DFT results

BGeNi<sub>3</sub> (#194) by r2SCAN → nearest-neighbour spacing d(B–B) 1.93 Å, Ni–B nearest-neighbor distance 2.00 Å, Ni–Ge nearest-neighbor distance 2.43 Å
Sc<sub>5</sub>Pt<sub>4</sub>Ge<sub>6</sub> (scandium platinum germanide) (#71) by r2SCAN → Ge 4p orbital occupancy per atom 3.1, barycentre of the filled part of the Ge 4p band referenced to the Fermi energy -3.87 eV
Sr<sub>2</sub>Zn<sub>4</sub>InGe<sub>3</sub> (strontium zinc indium germanide) (#115) by r2SCAN (remark: metallic, and in good metals electrons carry most of the heat) → bulk-to-shear modulus ratio 1.79, speed of longitudinal sound waves 4.20 km/s, transverse sound velocity 2.37 km/s, mean acoustic wave velocity 2.64 km/s, characteristic Debye temperature Θ 285 K, amorphous limit of the lattice thermal conductivity 0.65 W/(m K)
C<sub>6</sub>H<sub>20</sub>N<sub>6</sub>O<sub>8</sub>Pt (#2) by r2SCAN+rVV10 shifted to the HSE06 gap → refractive index extrapolated to infinite wavelength 1.67, high-frequency dielectric constant 2.77, index of refraction at 589 nm 1.69, Δn (long-wavelength limit) 0.196, Δn(589 nm) 0.216, ν<sub>d</sub> 36
NdPmAl<sub>2</sub>O<sub>6</sub> (neodymium promethium aluminum oxide) (#44) by r2SCAN → hole mass along the a-axis 1.7 m0, m<sub>h</sub>* along c 1.7 m0, hole eff. mass (b direction) 2.0 m0
FNa<sub>2</sub>O<sub>3</sub>P (#19) by r2SCAN+SOC → VB spin splitting 0.00 meV, energy separation of the spin-split conduction bands 0.00 meV
Y4Sb2AsS (P2/m) by r2SCAN+rVV10 → absorption cross section per unit volume of a small sphere in water from 400 to 700 nm 12 μm²/μm³, absorption cross section per unit volume of a small sphere in water from 700 to 1350 nm 7.1 μm²/μm³
K4AcPu3O12 (I4/mmm) by r2SCAN shifted to the HSE06 gap → refractive index extrapolated to infinite wavelength 2.09, high-frequency dielectric constant 4.37, index of refraction at 589 nm 2.23, Δn (long-wavelength limit) 0.033, Δn(589 nm) 0.006, photon energy hν at the 1 per micron onset of direct absorption 2.61 eV
Sc3Ag4Ga2 (C2/m) by r2SCAN → absorptive part of the interband relative permittivity at 3 eV 8.8, absorptive part of the interband relative permittivity at 5 eV 7.5
Ca2AgAl (P4/mmm) by r2SCAN → absorptive part of the interband relative permittivity at 3 eV 8.9, absorptive part of the interband relative permittivity at 5 eV 3.1
CoCuIn<sub>2</sub>Ir<sub>2</sub>Ti<sub>2</sub> (#115) by r2SCAN → main component V<sub>zz</sub> of the EFG tensor at In -1.38 ×10²¹ V/m², η<sub>Q</sub>(In) 0.80, magnitude of C<sub>Q</sub>(In) 25.8 MHz, highest pure quadrupole resonance frequency of indium 4.06 MHz
NaPb<sub>2</sub>PuO<sub>6</sub> (sodium lead plutonium oxide) (#146) by r2SCAN shifted to the HSE06 gap → refractive index extrapolated to infinite wavelength 2.38, high-frequency dielectric constant 5.67, index of refraction at 589 nm 2.57, Δn (long-wavelength limit) 0.090, Δn(589 nm) 0.130, photon energy hν at the 1 per micron onset of direct absorption 2.55 eV
intermetallic Pr<sub>3</sub>Pt<sub>4</sub> (#148) by r2SCAN → DOS at the Fermi level 0.44 per eV per atom
CrPd5Cu4 (P4/mmm) by r2SCAN → bulk elastic modulus 167 GPa
intermetallic Sc<sub>3</sub>AgAl<sub>3</sub>Sn<sub>2</sub> (#189) by r2SCAN → real part of the dielectric constant at a wavelength of 633 nm 1.6, imaginary part of the relative permittivity at 633 nm 25
EuPdAl<sub>4</sub>Si<sub>2</sub> (europium palladium aluminum silicide) (#123) by r2SCAN → main component V<sub>zz</sub> of the EFG tensor at Eu 4.49 ×10²¹ V/m², η<sub>Q</sub>(Eu) 0.00, magnitude of C<sub>Q</sub>(Eu) 98.1 MHz, highest pure quadrupole resonance frequency of europium 29.4 MHz, main component V<sub>zz</sub> of the EFG tensor at Pd 1.47 ×10²¹ V/m², η<sub>Q</sub>(Pd) 0.00